At the r2SCAN level, the Zr-Pd-Ga compound ZrPd2Ga [P63/mmc] shows a phonon-induced electrical resistivity parallel to the basal plane at 300 K of 23.82 micro-ohm cm, a phonon-limited resistivity along the c axis at 300 K of 42.76 micro-ohm cm, an electron-phonon coupling constant λ of 0.521 and an electron mean free path λ (300 K) of 4.823 nm. According to PBEsol, IrRh3 [P4/mmm] has a phonon-induced electrical resistivity parallel to the basal plane at 300 K of 5.236 micro-ohm cm, a phonon-limited resistivity along the c axis at 300 K of 5.557 micro-ohm cm, an electron-phonon coupling constant λ of 0.363 and an electron mean free path λ (300 K) of 7.921 nm. At the r2SCAN level, the Pt-Cu-In compound Pt2CuIn [I4/mmm] shows a phonon-induced electrical resistivity parallel to the basal plane at 300 K of 4.466 micro-ohm cm, a phonon-limited resistivity along the c axis at 300 K of 2.661 micro-ohm cm, an electron-phonon coupling constant λ of 0.154 and an electron mean free path λ (300 K) of 30.64 nm. According to r2SCAN, the hafnium palladium copper silicide HfPdCuSi2 [I-4m2] has a phonon-induced electrical resistivity parallel to the basal plane at 300 K of 16.81 micro-ohm cm, a phonon-limited resistivity along the c axis at 300 K of 15.59 micro-ohm cm, an electron-phonon coupling constant λ of 0.275 and an electron mean free path λ (300 K) of 10.49 nm. According to r2SCAN, CaRu2SiGe [I4mm] has a phonon-induced electrical resistivity parallel to the basal plane at 300 K of 18.30 micro-ohm cm, a phonon-limited resistivity along the c axis at 300 K of 45.88 micro-ohm cm, an electron-phonon coupling constant λ of 0.184 and an electron mean free path λ (300 K) of 11.18 nm. According to r2SCAN, the molybdenum vanadium carbide Mo4V2C3 [P31m] has a phonon-induced electrical resistivity parallel to the basal plane at 300 K of 15.33 micro-ohm cm, a phonon-limited resistivity along the c axis at 300 K of 10.32 micro-ohm cm, an electron-phonon coupling constant λ of 0.372 and an electron mean free path λ (300 K) of 7.269 nm. According to r2SCAN, the Ti-W compound TiW2 [I4/mmm] has a phonon-induced electrical resistivity parallel to the basal plane at 300 K of 12.06 micro-ohm cm, a phonon-limited resistivity along the c axis at 300 K of 27.89 micro-ohm cm, an electron-phonon coupling constant λ of 0.705 and an electron mean free path λ (300 K) of 5.865 nm. At the r2SCAN level, the La-Cu-Zn compound LaCuZn2 [R3m] (in the LaPtZn2 lattice) shows a phonon-induced electrical resistivity parallel to the basal plane at 300 K of 45.40 micro-ohm cm, a phonon-limited resistivity along the c axis at 300 K of 187.9 micro-ohm cm, an electron-phonon coupling constant λ of 1.156 and an electron mean free path λ (300 K) of 3.619 nm. According to r2SCAN, C2Hf4PSb [P-6m2] has a phonon-induced electrical resistivity parallel to the basal plane at 300 K of 47.73 micro-ohm cm, a phonon-limited resistivity along the c axis at 300 K of 541.6 micro-ohm cm, an electron-phonon coupling constant λ of 0.850 and an electron mean free path λ (300 K) of 3.132 nm. According to r2SCAN, the Ta-V-Mo compound TaV4Mo3 [P4/mmm] has a phonon-induced electrical resistivity parallel to the basal plane at 300 K of 14.89 micro-ohm cm, a phonon-limited resistivity along the c axis at 300 K of 14.30 micro-ohm cm, an electron-phonon coupling constant λ of 0.962 and an electron mean free path λ (300 K) of 4.449 nm. According to r2SCAN, the molybdenum cobalt boride MoCo2B2 [I4/mmm] has a phonon-induced electrical resistivity parallel to the basal plane at 300 K of 32.13 micro-ohm cm, a phonon-limited resistivity along the c axis at 300 K of 11.14 micro-ohm cm, an electron-phonon coupling constant λ of 0.477 and an electron mean free path λ (300 K) of 4.374 nm. At the PBEsol level, the Na-Ga compound NaGa4 [I4/mmm] shows a phonon-induced electrical resistivity parallel to the basal plane at 300 K of 10.05 micro-ohm cm, a phonon-limited resistivity along the c axis at 300 K of 43.16 micro-ohm cm, an electron-phonon coupling constant λ of 0.381 and an electron mean free path λ (300 K) of 13.60 nm. At the PBEsol level, the Mo-Au compound MoAu3 [P63/mmc] (in the MoIr3 lattice) shows a phonon-induced electrical resistivity parallel to the basal plane at 300 K of 34.99 micro-ohm cm, a phonon-limited resistivity along the c axis at 300 K of 49.33 micro-ohm cm, an electron-phonon coupling constant λ of 0.346 and an electron mean free path λ (300 K) of 3.749 nm. As measured, unstrained ZrN (Fm-3m) has an electron–phonon coupling constant of 0.67. As measured, unstrained ZrN (cubic (A1), Fm-3m) has a resistivity of 13.6 μΩ cm. As measured, unstrained ZrN (fcc, Fm-3m) has a resistivity of 21 μΩ cm. At the PBEsol level, rock salt zirconium mononitride (-3% (111) biaxial strain) shows a phonon-induced electrical resistivity parallel to the basal plane at 300 K of 9.983 micro-ohm cm, a phonon-limited resistivity along the c axis at 300 K of 10.81 micro-ohm cm, an electron-phonon coupling constant λ of 0.633 and an electron mean free path λ (300 K) of 7.084 nm. According to r2SCAN, C2Si2Ti3V [P3m1] has a phonon-induced electrical resistivity parallel to the basal plane at 300 K of 30.10 micro-ohm cm, a phonon-limited resistivity along the c axis at 300 K of 44.15 micro-ohm cm and an electron mean free path λ (300 K) of 4.330 nm. At the PBEsol level, Mg2YSi2 [I4/mmm] shows a phonon-induced electrical resistivity parallel to the basal plane at 300 K of 23.00 micro-ohm cm, a phonon-limited resistivity along the c axis at 300 K of 11.89 micro-ohm cm, an electron-phonon coupling constant λ of 0.378 and an electron mean free path λ (300 K) of 8.667 nm. According to PBEsol, the Pd-Cu compound PdCu3 [P63/mmc] has a phonon-induced electrical resistivity parallel to the basal plane at 300 K of 3.140 micro-ohm cm, a phonon-limited resistivity along the c axis at 300 K of 2.959 micro-ohm cm, an electron-phonon coupling constant λ of 0.120 and an electron mean free path λ (300 K) of 29.66 nm. At the r2SCAN level, the calcium ruthenium nickel silicide CaRuNiSi2 [I-4m2] shows a phonon-induced electrical resistivity parallel to the basal plane at 300 K of 14.95 micro-ohm cm, a phonon-limited resistivity along the c axis at 300 K of 10.99 micro-ohm cm, an electron-phonon coupling constant λ of 0.219 and an electron mean free path λ (300 K) of 12.31 nm. At the r2SCAN level, RuPd2NiGe2 [P-4m2] shows a phonon-induced electrical resistivity parallel to the basal plane at 300 K of 64.38 micro-ohm cm, a phonon-limited resistivity along the c axis at 300 K of 85.23 micro-ohm cm, an electron-phonon coupling constant λ of 0.937 and an electron mean free path λ (300 K) of 2.106 nm. At the PBEsol level, the Zr-Cu-Ga compound ZrCuGa [P-6m2] shows a phonon-induced electrical resistivity parallel to the basal plane at 300 K of 25.49 micro-ohm cm, a phonon-limited resistivity along the c axis at 300 K of 57.62 micro-ohm cm, an electron-phonon coupling constant λ of 0.206 and an electron mean free path λ (300 K) of 11.71 nm. According to r2SCAN, the strontium lanthanum zinc antimonide SrLaZn2Sb2 [P-3m1] (in the SrLaCu2Sb2 lattice) has a phonon-induced electrical resistivity parallel to the basal plane at 300 K of 65.49 micro-ohm cm, a phonon-limited resistivity along the c axis at 300 K of 69.95 micro-ohm cm, an electron-phonon coupling constant λ of 0.598 and an electron mean free path λ (300 K) of 3.426 nm. According to r2SCAN, Al2Cu2NiRhTa2 [P-4m2] (in the Hf2RhNiCu2Al2 lattice) has a phonon-induced electrical resistivity parallel to the basal plane at 300 K of 54.31 micro-ohm cm, a phonon-limited resistivity along the c axis at 300 K of 62.20 micro-ohm cm, an electron-phonon coupling constant λ of 0.444 and an electron mean free path λ (300 K) of 4.142 nm. According to PBEsol, the Y-Ta-Ga compound YTaGa [P4/nmm] (in the ScTaGa lattice) has a phonon-induced electrical resistivity parallel to the basal plane at 300 K of 28.38 micro-ohm cm, a phonon-limited resistivity along the c axis at 300 K of 67.12 micro-ohm cm, an electron-phonon coupling constant λ of 0.476 and an electron mean free path λ (300 K) of 4.409 nm. According to PBEsol, NiRhAl2 [P3m1] (remark: doubtful) has a phonon-induced electrical resistivity parallel to the basal plane at 300 K of 12.63 micro-ohm cm and an electron-phonon coupling constant λ of 0.339. According to r2SCAN, TiAl3-type Pd3Ta has a phonon-induced electrical resistivity parallel to the basal plane at 300 K of 8.998 micro-ohm cm, a phonon-limited resistivity along the c axis at 300 K of 12.47 micro-ohm cm, an electron-phonon coupling constant λ of 0.181 and an electron mean free path λ (300 K) of 16.05 nm. According to r2SCAN, the La-Pd-Al compound LaPd2Al [R-3m] has a phonon-induced electrical resistivity parallel to the basal plane at 300 K of 13.32 micro-ohm cm, a phonon-limited resistivity along the c axis at 300 K of 33.36 micro-ohm cm, an electron-phonon coupling constant λ of 0.381 and an electron mean free path λ (300 K) of 7.797 nm. According to PBEsol, Al2CaSiSn [P3m1] (in the SrAl2SiSn lattice) has a phonon-induced electrical resistivity parallel to the basal plane at 300 K of 49.59 micro-ohm cm, a phonon-limited resistivity along the c axis at 300 K of 272.2 micro-ohm cm, an electron-phonon coupling constant λ of 0.396 and an electron mean free path λ (300 K) of 6.248 nm. At the r2SCAN level, the V-Zn-Cu compound V2ZnCu [P4mm] (in the V2AuCu lattice) shows a phonon-induced electrical resistivity parallel to the basal plane at 300 K of 34.19 micro-ohm cm, a phonon-limited resistivity along the c axis at 300 K of 127.5 micro-ohm cm, an electron-phonon coupling constant λ of 1.043 and an electron mean free path λ (300 K) of 1.983 nm. According to r2SCAN, the zirconium titanium silver silicide ZrTiAg2Si4 [P4mm] has a phonon-induced electrical resistivity parallel to the basal plane at 300 K of 37.63 micro-ohm cm, a phonon-limited resistivity along the c axis at 300 K of 53.72 micro-ohm cm, an electron-phonon coupling constant λ of 0.454 and an electron mean free path λ (300 K) of 4.943 nm. At the r2SCAN level, the Ag-Au-Cu compound Ag2AuCu [P4/mmm] shows a phonon-induced electrical resistivity parallel to the basal plane at 300 K of 2.804 micro-ohm cm, a phonon-limited resistivity along the c axis at 300 K of 3.250 micro-ohm cm, an electron-phonon coupling constant λ of 0.192 and an electron mean free path λ (300 K) of 30.82 nm. According to r2SCAN, the magnesium platinum phosphide MgPt5P [P4/mmm] has a phonon-induced electrical resistivity parallel to the basal plane at 300 K of 14.81 micro-ohm cm, a phonon-limited resistivity along the c axis at 300 K of 15.01 micro-ohm cm, an electron-phonon coupling constant λ of 0.257 and an electron mean free path λ (300 K) of 12.55 nm. At the PBEsol level, the Zr-Ni-Ag compound ZrNi4Ag [F-43m] (+2.4% (001) biaxial strain, out-of-plane dimension fixed) shows a phonon-induced electrical resistivity parallel to the basal plane at 300 K of 15.41 micro-ohm cm, a phonon-limited resistivity along the c axis at 300 K of 14.77 micro-ohm cm, an electron-phonon coupling constant λ of 0.146 and an electron mean free path λ (300 K) of 8.712 nm.